First-principles data

Within r²SCAN, Pa3B2C4 (Immm) is found to have a reflectance (450 nm) of 43 %, a reflectance (550 nm) of 43 %, a reflectance (633 nm) of 47 % and a reflectance (650 nm) of 47 %.
Within r²SCAN, GaInSc4C2 (P-6m2) is found to have a reflectance (450 nm) of 39 %, a reflectance (550 nm) of 48 %, a reflectance (633 nm) of 54 % and a reflectance (650 nm) of 55 %.
Ga2Rh3Sc2 (C2/m) was studied in r²SCAN, where its reflectance (450 nm) equals 40 %, its reflectance (550 nm) equals 48 %, its reflectance (633 nm) equals 53 % and its reflectance (650 nm) equals 53 %.
Ni5Ca (P6/mmm) was studied in r²SCAN, where its reflectance (450 nm) equals 54 %, its reflectance (550 nm) equals 61 %, its reflectance (633 nm) equals 63 % and its reflectance (650 nm) equals 63 %.
Within r2SCAN+rVV10, La6CaSe8 (Fm-3m) is found to have a reflectance (450 nm) of 12 %, a reflectance (550 nm) of 14 %, a reflectance (633 nm) of 10 % and a reflectance (650 nm) of 9 %.
InV4Nb (F-43m) was studied in r²SCAN, where its reflectance (450 nm) equals 55 %, its reflectance (550 nm) equals 59 %, its reflectance (633 nm) equals 59 % and its reflectance (650 nm) equals 59 %.
PdY4TeSe2 (P2/m) was studied in r2SCAN+rVV10, where its reflectance (450 nm) equals 30 %, its reflectance (550 nm) equals 28 %, its reflectance (633 nm) equals 33 % and its reflectance (650 nm) equals 34 %.
Within r2SCAN+rVV10, NbSiTe (P4/nmm) is found to have a reflectance (450 nm) of 44 %, a reflectance (550 nm) of 42 %, a reflectance (633 nm) of 38 % and a reflectance (650 nm) of 37 %.